crystal, symmetry, method, remark, relative energy E_rel (reference: Immm structure) [meV atom⁻¹]
LiC, F-43m, PBEsol+D3(BJ), doubtful: it includes the strain energy of another functional's geometry, 2513